We ran HSE06 on TiNbSi4 in P-1 and found that its formation enthalpy is -0.52 eV/atom.

We ran HSE06 on TaNb₃AsBi₃ in Pmm2 and found that its formation enthalpy is 0.05 eV/atom.

When ZrSc5Ru2Pt4 in I4/mmm is calculated with r2SCAN, the formation enthalpy is -1.09 eV/atom.

When ordered TiPtGe₀.₅Sn₀.₅ in R3m is calculated with PET-OMAD-S (machine-learned potential), the formation enthalpy is -0.86 eV/atom.

We ran PBEsol on ordered ScNbSn₀.₅Ge₀.₅ in Imma and found that its formation enthalpy is -0.56 eV/atom.

We ran r2SCAN on Cs2LiLuCl6 in Fm-3m and found that its formation enthalpy is -2.43 eV/atom.

When P₄Se₃ in R3̄m is calculated with optB86b-vdW (remark: doubtful: it includes the strain energy of another functional's geometry), the formation enthalpy is 0.08 eV/atom.

We ran HSE06 on LaYGaGe in Amm2 and found that its formation enthalpy is -0.87 eV/atom.

We ran HSE06 on Cu3C in P6322 and found that its formation enthalpy is 0.68 eV/atom.

When CuPtMo₆ in Pm3̄ is calculated with LDA (remark: doubtful: it includes the strain energy of another functional's geometry), the formation enthalpy is -0.01 eV/atom.

We ran PBEsol on PbCdF₆ in R3̄ and found that its formation enthalpy is -2.00 eV/atom.

When NaBiSTe in R3m is calculated with r2SCAN, the formation enthalpy is -0.75 eV/atom.

When GaMn₄C in I422 is calculated with LDA (remark: not the ground state; doubtful), the formation enthalpy is 0.40 eV/atom.

We ran PBEsol on ordered Ba₀.₂₅Sr₀.₇₅HAs in Imm2 and found that its formation enthalpy is -0.65 eV/atom.

When Ti₂NbSe₆ in R3̄ is calculated with LDA (remark: doubtful: it includes the strain energy of another functional's geometry), the formation enthalpy is -1.04 eV/atom.

We ran r²SCAN+SOC on Ga₂Ag₂MgSr in P3̄m1 and found that its formation enthalpy is -0.33 eV/atom.